DFT results

SiGe [Pmm2], neutral Si vacancy (V_Si) (site 1 of 5), 64-atom cell by hybrid DFT (HSE06) (remark: doubtful: a label or description may not fit the structure that was computed) → calculated gap between filled and empty levels 0.000 eV
La2CdZnAs2O2 [P-4m2], P substituting for O (site 1 of 2), 1 in 16 by hybrid DFT (HSE06) → calculated gap between filled and empty levels 0.000 eV
Sc2VO5 [I-4], Al at the vanadium position (Al_V) (4-fold site), 1 in 5 by hybrid DFT (HSE06) → calculated gap between filled and empty levels 0.232 eV, net spin moment of the cell 3 μB, largest spin moment on one atom 0.648 μB
In7GaP7Sb [Cm], neutral Sb-on-P antisite (site 5 of 7), 32-atom cell by DFT-PBEsol → calculated gap between filled and empty levels 0.000 eV
PtPdTe2Se2 [Pc] by hybrid DFT (HSE06) → calculated gap between filled and empty levels 0.000 eV
rutile SnO2 [P42/mnm] by vdW-DF → calculated gap between filled and empty levels 0.099 eV
In2GaAlSb4 [P-4m2], neutral antisite Sb on the In sublattice (Sb_In) (site 3 of 3), 32-atom cell by DFT-PBEsol → calculated gap between filled and empty levels 0.000 eV
Hf5RuZn4 [P4/mmm], Y at the Hf position (Y_Hf) (site 3 of 3), 10% Y by DFT-PBEsol → calculated gap between filled and empty levels 0.000 eV